Computed values

We ran r2SCAN+rVV10 on BaMnSe3 (C2/c, No. 15) and found that its modulus of elasticity in shear is 9.9 GPa, its modulus of elasticity in tension is 27.7 GPa, its Poisson's ratio ν is 0.40, its mass per unit volume is 5.67 g/cm3, its bulk modulus −V(∂P/∂V) is 43.4 GPa and its universal anisotropy index (5G_V/GR + KV/KR − 6) is 32.
We ran r2SCAN+rVV10 on LiBaP (P63/mmc, No. 194) and found that its modulus of elasticity in shear is 32.1 GPa, its modulus of elasticity in tension is 77.1 GPa, its Poisson's ratio ν is 0.20, its mass per unit volume is 3.82 g/cm3, its bulk modulus −V(∂P/∂V) is 43.2 GPa and its universal anisotropy index (5G_V/GR + KV/KR − 6) is 0.09.
When MgHg2Te3 (Cmc21) is calculated with r2SCAN+rVV10, the modulus of elasticity in shear is 12.5 GPa, the modulus of elasticity in tension is 34.0 GPa, the Poisson's ratio ν is 0.36, the mass per unit volume is 6.53 g/cm3, the bulk modulus −V(∂P/∂V) is 41.0 GPa and the universal anisotropy index (5G_V/GR + KV/KR − 6) is 0.35.
We ran r2SCAN on SrNb2O6 (Pbam, No. 55) and found that its modulus of elasticity in shear is 55.8 GPa, its modulus of elasticity in tension is 146 GPa, its Poisson's ratio ν is 0.31, its mass per unit volume is 5.10 g/cm3, its bulk modulus −V(∂P/∂V) is 115 GPa and its universal anisotropy index (5G_V/GR + KV/KR − 6) is 2.0. When SrNb2O6 (monoclinic, P21/c) is measured, the density is 5.11 g/cm³ (298 K).
We ran r2SCAN on ZrPtGa5 (P4/mmm) and found that its modulus of elasticity in shear is 38.7 GPa, its modulus of elasticity in tension is 104 GPa, its Poisson's ratio ν is 0.35, its mass per unit volume is 8.69 g/cm3, its bulk modulus −V(∂P/∂V) is 113 GPa and its universal anisotropy index (5G_V/GR + KV/KR − 6) is 0.25.
We ran r2SCAN on Rh5Si3 (Pbam, No. 55) and found that its modulus of elasticity in shear is 81.5 GPa, its modulus of elasticity in tension is 216 GPa, its Poisson's ratio ν is 0.33, its mass per unit volume is 9.41 g/cm3, its bulk modulus −V(∂P/∂V) is 196 GPa and its universal anisotropy index (5G_V/GR + KV/KR − 6) is 0.85. In the lab, Rh5Si3 (Pbam) shows a density of 9.562 g/cm³ (X-ray).
When Ti5SnSi2 (I4/mcm, No. 140) is calculated with r2SCAN, the modulus of elasticity in shear is 73.9 GPa, the modulus of elasticity in tension is 185 GPa, the Poisson's ratio ν is 0.25, the mass per unit volume is 5.17 g/cm3, the bulk modulus −V(∂P/∂V) is 123 GPa and the universal anisotropy index (5G_V/GR + KV/KR − 6) is 0.29.
We ran r2SCAN on ScZr2Mn (I4/mmm) and found that its modulus of elasticity in shear is 27.1 GPa, its modulus of elasticity in tension is 72.3 GPa, its Poisson's ratio ν is 0.34, its mass per unit volume is 5.49 g/cm3, its bulk modulus −V(∂P/∂V) is 73.6 GPa and its universal anisotropy index (5G_V/GR + KV/KR − 6) is 4.6.
We ran r2SCAN+U on Ca2NiAsO6 (P21/m, No. 11) and found that its modulus of elasticity in shear is 79.3 GPa, its modulus of elasticity in tension is 203 GPa, its Poisson's ratio ν is 0.28, its mass per unit volume is 4.88 g/cm3, its bulk modulus −V(∂P/∂V) is 154 GPa and its universal anisotropy index (5G_V/GR + KV/KR − 6) is 0.53.
We ran r2SCAN on CaPtGe2 (Cmcm) and found that its modulus of elasticity in shear is 39.3 GPa, its modulus of elasticity in tension is 104 GPa, its Poisson's ratio ν is 0.32, its mass per unit volume is 8.02 g/cm3, its bulk modulus −V(∂P/∂V) is 97.6 GPa and its universal anisotropy index (5G_V/GR + KV/KR − 6) is 1.9.
We ran r2SCAN on YbRhB4 (Pbam, No. 55) and found that its modulus of elasticity in shear is 163 GPa, its modulus of elasticity in tension is 390 GPa, its Poisson's ratio ν is 0.20, its mass per unit volume is 8.89 g/cm3, its bulk modulus −V(∂P/∂V) is 213 GPa and its universal anisotropy index (5G_V/GR + KV/KR − 6) is 0.12.
When antifluorite Rh2P is calculated with r2SCAN, the modulus of elasticity in shear is 92.8 GPa, the modulus of elasticity in tension is 247 GPa, the Poisson's ratio ν is 0.33, the mass per unit volume is 9.42 g/cm3, the bulk modulus −V(∂P/∂V) is 247 GPa and the universal anisotropy index (5G_V/GR + KV/KR − 6) is 2.4. Measurements on it find a density of 9.13 g/cm³ (cubic).